We ran ωB97M-V/C-PCM//B3LYP-D4 on the splitting of the silicon model compound Si(OH)₃-SiH₂SiH₃ at the Si-Si bond by HF in water (3 further explicit waters, etchant at 1 mol/L, associative path) (remark: this method missed its lab check) and found that its G(reactant complex) − G(separated reactants) at 25 °C is 19.6 kJ mol⁻¹, its first transition-state free energy referenced to the reactants at infinite separation (silicon–fluorine bond formation, 25 °C) is 61.5 kJ mol⁻¹, its G_rel of the 1st intermediate (adduct, T = 25 °C, referenced to separated reactants) is 38.2 kJ mol⁻¹, its Gibbs free energy ΔG at 25 °C of the second transition state, in which the Si–Si bond breaks, referenced to infinitely separated reactants is 73.7 kJ mol⁻¹, its relative Gibbs energy ΔG of INT2 (bond cleaved, incoming group bound to the central atom, 25 °C, separated reactants as zero) is 60.1 kJ mol⁻¹ and its free energy at 25 °C of the third activated complex (2 hydrogen transfers) with the separated reactants taken as zero is 57.5 kJ mol⁻¹.
We ran DLPNO-CCSD(T)/CBS//B3LYP-D4 plus ωB97M-V/SMD solvation on the aqueous oxidation of the In-As bond of In(OH)2(H2O)-AsH2 (a cluster model of InAs) by H2O2 (no further explicit waters, etchant at 1 mol/L, multistep oxidation) (remark: this method missed its lab check; includes the metal's uptake of water; the metal may hold too few waters) and found that its G(reactant complex) − G(separated reactants) at 25 °C is 6.8 kJ mol⁻¹, its Gibbs energy of the first transition state relative to the separated reactants (As-O forms, O-O breaks and H transfer, 25 °C) is 102.4 kJ/mol, its relative free energy of intermediate 1 from the separated reactants, post oxidant splitting, bond intact and no new group except water on the metal, 25 °C is -228.9 kJ mol⁻¹, its second-intermediate Gibbs free energy relative to the reactant asymptote, with the bond whole and no new group other than water on the metal after the oxidant has split, 25 °C is -253.9 kJ mol⁻¹, its Gibbs energy ΔG of transition state 3 (indium–oxygen bond formation) at 25 °C with respect to the reactants at infinite separation is -241.3 kJ mol⁻¹ and its Gibbs energy of the third intermediate relative to the separated reactants (with the bond whole and a new group other than water on the metal after the oxidant has split, 25 °C) is -255.7 kJ/mol.